Calculated properties

Q: What does r2SCAN meta-GGA give for Bi on Ge's site in α-quartz GeO2 (P3121)?
A: The N_unpaired (q = +1) is 0.0, the N_unpaired (q = 0) is 1, the N_unpaired (q = -1) is 0.0 and the Bi site-projected magnetic moment inside the PAW augmentation sphere, defect charge 0 is 0.08 μ_B.

Q: What does PBEsol on HSE06 geometries give for the Os_Si defect in alpha-quartz silicon(IV) oxide (P3_221) (charge -1, spin 3/2, about C2 symmetry, nucleus: Si with 4 O at 1.60 to 1.63 Å, 3.01 Å from the atom with the most spin, mean of 2 alike)?
A: The site spin magnetisation (Voronoi-cell integration) is 0.008 electrons.

Q: What does harmonic transition-state theory on rev-vdW-DF2 give for CH3CH(CH2)N(a) → CH3CH(CH)N(a) + H(a) on CoSi2(110)-Co/Si (remark: this method missed its lab check on barriers)?
A: The base-10 logarithm of the forward reaction rate constant in s⁻¹ at 200 °C is 9.5, the base-10 logarithm of the forward reaction rate constant in s⁻¹ at 300 °C is 10.1, the base-10 logarithm of the forward reaction rate constant in s⁻¹ at 400 °C is 10.6 and the lg(k_rev/s⁻¹) at 300 °C, site-normalised, unit coverages is 9.8.

Task: estimate the PBEsol ΔSCF on r2SCAN+rVV10 geometries result for a C atom (bonded to H, 2 C and Ru; one of 3 alike) of intact adsorbed (benzene)(1,3-cyclohexadiene)ruthenium on bare Mo(110) (coverage 0.89 per nm²) (remark: its lab check passed, but had no case like this; partly dissociated, with a bond stretched by over 18%; a charge-transfer final state, so the main line may lie higher).
Answer: C 1s BE (vs. EF, one-point calibration to experiment) 284.47 eV

Q: What does DFT (PBEsol) give for Co substituting for Al at the Σ11 (113)[1-10] symmetric tilt grain boundary in L12 Al3Sc (0.9 solute atoms per nm²) (remark: the solute's site lies off the boundary plane; the functionals differ on the solute's moment)?
A: The Co dopant magnetic moment is 0.37 μ_B.

Q: What does HISS give for the As_O defect in monoclinic zirconium(IV) oxide (on the O site with 3 Zr neighbours at a mean 2.09 Å, net spin 1 μB at charge +6 and 0 μB at charge +5, in a metastable form at charge +5) (remark: it has rearranged away from the named sites; one charge is never the lowest (negative U); an unsure charge correction; the host also self-traps holes; such barriers missed their lab check, and real ones can be far lower)?
A: The ΔEb for hole capture, q = +5 (classical, from potential energy curves along the configuration coordinate) is 0.00 eV and the Marcus barrier for valence-band hole capture by the +5 charge state is 0.00 eV.

Q: What does r2SCAN+rVV10 give for a surface F atom (bonded to Hf; 0.4 Å below the adsorbate-free surface's top heavy atom) beside intact adsorbed AlMe2Cl on fluorinated monoclinic HfO2(-111), with 18.3 F per nm² (coverage 0.76 per nm²) (remark: the surface is metastable, as it has a lower form; a bond of the surface opens)?
A: The length of the F–Hf bond is 1.91 angstrom.

Q: What does DD-r2SCAN give for a substitutional Cu impurity at the B site in zinc-blende BAs (N↑ − N↓ equivalent to 1 μB at q = -1 and 0 μB at q = -2)?
A: The (−/2−) charge transition level above the VBM is 1.01 eV and the (−/2−) charge transition level below the CBM is 0.87 eV.